Calculated properties

We ran rev-vdW-DF2 on an ordered monolayer of the carboxylic acid C7H6O2 (R-COOH → RCOO* + ½ H2, R = phenyl) on bare TiC(100) (3.57 molecules per nm², 1 per cell) and found that its average number of bonds between adsorbate and surface, Nb is 2 per molecule and its bond length ⟨r(O_mol–Ti_surf)⟩ is 2.05 angstrom. When an ordered monolayer of the phosphonic acid C6H7O3P (R-PO(OH)2 → RPO3* + H2, R = phenyl) on bare (110) surface of NiAl (grafting density 3.46 molecules/nm², 2 per simulation cell) is calculated with rev-vdW-DF2 (remark: the molecules pull a cation off the surface, and may etch it), the average number of bonds between adsorbate and surface, Nb is 4 per molecule, the bond length ⟨r(O_mol–Al_surf)⟩ is 1.89 angstrom and the adsorbate–substrate bond distance r(O–Ni) is 2.14 angstrom. When an ordered monolayer of the phosphonic acid C6H7O3P (R-PO(OH)2 → RPO3H* + H*, R = phenyl, H* on a surface anion) on bare rutile SnO₂(110) (grafting density 2.33 molecules/nm², 1 per simulation cell) is calculated with rev-vdW-DF2 (remark: sensitive to the slab's thickness; protons moved, so the layer isn't quite the equation's product), the average number of bonds between adsorbate and surface, Nb is 2 per molecule and the bond length ⟨r(O_mol–Sn_surf)⟩ is 2.07 angstrom. We ran rev-vdW-DF2 on an ordered monolayer of the sulfonic acid C6H6O3S (R-SO3H → RSO3* + ½ H2, R = phenyl) on bare (110) surface of RuAl (grafting density 3.19 molecules/nm², 2 per simulation cell) (remark: r2SCAN+rVV10's magnetism here may be an artefact; a ring has leant over, and binds through its carbons) and found that its average number of bonds between adsorbate and surface, Nb is 6.5 per molecule, its bond length ⟨r(O_mol–Al_surf)⟩ is 1.99 angstrom, its bond length ⟨r(C_mol–Ru_surf)⟩ is 2.28 angstrom, its bond length ⟨r(O_mol–Ru_surf)⟩ is 2.26 angstrom and its bond length ⟨r(C_mol–Al_surf)⟩ is 2.40 angstrom. When an ordered monolayer of the phosphonic acid C6H2F5O3P (R-PO(OH)2 → RPO3H* + H*, R = pentafluorophenyl, H* on a surface anion) on bare wurtzite ZnO(101̄0) (grafting density 3.98 molecules/nm², 2 per simulation cell) is calculated with rev-vdW-DF2 (remark: protons moved, so the layer isn't quite the equation's product), the average number of bonds between adsorbate and surface, Nb is 2.5 per molecule and the bond length ⟨r(O_mol–Zn_surf)⟩ is 2.11 angstrom. We ran rev-vdW-DF2 on an ordered monolayer of the alkyne C8H6 (R-C≡CH → RCC* + ½ H2, R = phenyl) on adsorbate-free Cu(100) surface (grafting density 4.51 molecules/nm², 2 per simulation cell) and found that its average number of bonds between adsorbate and surface, Nb is 5.5 per molecule and its bond length ⟨r(C_mol–Cu_surf)⟩ is 2.11 angstrom. We ran rev-vdW-DF2 on an ordered monolayer of the amine C6H7N (R-NH2 → RNH2*, R = phenyl) on bare (010) facet of the β polymorph of Ga₂O₃ (grafting density 1.46 molecules/nm², 1 per simulation cell) and found that its average number of bonds between adsorbate and surface, Nb is 1 per molecule and its adsorbate–substrate bond distance r(N–Ga) is 2.06 angstrom. When an ordered monolayer of the thiol C7H8S (R-SH → RS* + ½ H2, R = benzyl) on bare Mo(110) (4.77 molecules per nm², 2 per cell) is calculated with rev-vdW-DF2, the average number of bonds between adsorbate and surface, Nb is 3 per molecule and the bond length ⟨r(S_mol–Mo_surf)⟩ is 2.47 angstrom. When an ordered monolayer of the phosphonic acid C6H7O3P (R-PO(OH)2 → RPO3H* + ½ H2, R = phenyl) on bare WC(0001), ending in W (grafting density 3.9 molecules/nm², 2 per simulation cell) is calculated with rev-vdW-DF2, the average number of bonds between adsorbate and surface, Nb is 3 per molecule and the bond length ⟨r(O_mol–W_surf)⟩ is 2.25 angstrom. When an ordered monolayer of C6H6O (R-OH → RO* + ½ H2, R = phenyl) on adsorbate-free Ag(111) surface (grafting density 4.63 molecules/nm², 2 per simulation cell) is calculated with rev-vdW-DF2, the average number of bonds between adsorbate and surface, Nb is 3 per molecule and the bond length ⟨r(O_mol–Ag_surf)⟩ is 2.32 angstrom. We ran rev-vdW-DF2 on an ordered monolayer of the carboxylic acid C13H10O2 (R-COOH → RCOO* + ½ H2, R = biphenyl-4-yl) on adsorbate-free Rh(111) surface (grafting density 4.6 molecules/nm², 2 per simulation cell) and found that its average number of bonds between adsorbate and surface, Nb is 2 per molecule and its bond length ⟨r(O_mol–Rh_surf)⟩ is 2.08 angstrom. When an ordered monolayer of the phosphonic acid C2H7O3P (R-PO(OH)2 → RPO3H* + H*, R = ethyl, H* on a surface anion) on bare rutile TiO₂(110) (grafting density 5.23 molecules/nm², 2 per simulation cell) is calculated with rev-vdW-DF2 (remark: sensitive to the slab's thickness; not every molecule is bonded to the surface; a proton has passed between the heads, so the equation gives their average form), the average number of bonds between adsorbate and surface, Nb is 1 per molecule and the bond length ⟨r(O_mol–Ti_surf)⟩ is 1.95 angstrom. We ran rev-vdW-DF2 on an ordered monolayer of the carboxylic acid C3H6O2 (R-COOH → RCOO* + ½ H2, R = ethyl) on adsorbate-free Ir(111) surface (grafting density 3.93 molecules/nm², 1 per simulation cell) and found that its average number of bonds between adsorbate and surface, Nb is 2 per molecule and its bond length ⟨r(O_mol–Ir_surf)⟩ is 2.12 angstrom.